First-principles data

Formula, Case, Functional, Remark, N_s↑ − N_s↓ in the atom's PAW sphere [electrons], n_p↑ − n_p↓ within the atomic PAW sphere [electrons]
amorphous InGaZnO4 of low density (4.75 g/cm³), "O atom (neighbours Zn at 1.85 Å (which has 3 O), Zn at 1.91 Å (4 O), In at 2.17 Å (5 O); 2.7 Å from the defect) with the most spin in its sphere at interstitial H (charge 0; as H on metal; nearest metals Zn at 1.7 Å, Ga at 2.0 Å, Zn at 3.3 Å, Zn at 3.7 Å and In at 3.7 Å)", DFT (r2SCAN), a learned potential made the glass; the structure isn't a minimum in HSE06; this form is never the stable one in HSE06, 0.005, 0.221